At the RPBE + dilute-defect thermodynamics level, Al₂Lu in Fd3̄m, no. 227 (0.2 at.% Lu-rich) (remark: the same calculation in r2SCAN missed its lab check on diffusion in compounds; a lower path may exist) shows an apparent activation energy for interstitial-mediated diffusion at 300 °C, Lu interstitial, formation plus migration of 5.13 eV.